- YLuTa2O8 (C2): HSE06@PBE calculated band gap 6.02 eV
- LiAg3Cl4 (P-43m): DFT-LDA calculated smallest direct gap 1.657 eV
- PbSi3C4 (No. 156): MACE-MPA-0 (machine-learned potential) volume 12.4 Å³ per atom
- LaCeBr6 (No. 174), under uniaxial strain of +1.5% in the [0001] direction: GGA-PBE (remark: doubtful) energy relative to the unstrained cell 0.505 meV/atom
- GeSi2N4 (Pm): PET-MAD-S 1.6 (machine-learned potential) energy of formation -0.92 eV per atom
- TiMoAl4 (Amm2), +1% biaxial strain in the (010) plane: RPBE density of states within about 0.2 eV of the Fermi level 0.644 states/eV per atom
- Ce2Al2GeSi (No. 44), under uniaxial strain of +2% in the [001] direction: GGA-PBE lattice constant a 4.196 Å, lattice constant b 4.214 Å, lattice constant c 15.02 Å, density 5.438 g/cm³, mean distance to the nearest neighbour 2.707 Å, shortest distance from Al to its first shell of neighbours 2.441 Å
- 8H-zinc(II) sulfide (No. 186), (0001)-plane biaxial strain: -1%: GGA-PBEsol hole mass (harmonic mean over directions) 0.412 m_e, energy relative to the unstrained cell 2.134 meV/atom, mean in-plane stress, positive in tension -1.626 GPa [observed: unstrained ZnS (phase not stated): hole mass 0.59 m_e]
- PdSn (Pnma): PW91 density of states within about 0.2 eV of the Fermi level 0.240 states/eV per atom
- hexagonal cadmium(II) selenide: PBE+D3(BJ) lowest optical phonon at the zone centre (negative if imaginary) 26.22 cm⁻¹
- MgZnO2 (P-4m2): r²SCAN volume 11.8 Å³ per atom
- Fe4PtPdNi2 (No. 25), (100) in-plane biaxial strain of -4.5%, no out-of-plane cell relaxation: PET-OMat-S (machine-learned potential) energy relative to the unstrained cell 14.35 meV/atom, mean in-plane stress, positive in tension -6.692 GPa
- W2MoGeSi5 (Cm): r²SCAN lattice constant a 12.06 Å, lattice constant b 4.569 Å, lattice constant c 4.549 Å, density 9.121 g/cm³, mean distance to the nearest neighbour 2.589 Å, β of the conventional cell 100.6 °
- 4H-metallic silver, +2.25% shear, axes [1-100] and [0001]: PET-MAD-S 1.6 (machine-learned potential) energy relative to the unstrained cell 0.665 meV/atom, shear stress 0.556 GPa
- RbFe11O17 (No. 160): r²SCAN largest spin moment on one atom 4.090 μB
- CsCl-type indium monobismuthide: DFT-LDA density of states within about 0.2 eV of the Fermi level 0.574 states/eV per atom, mean Fermi velocity 11.89 10⁵ m/s, energy relative to the P4/nmm structure 64.61 meV/atom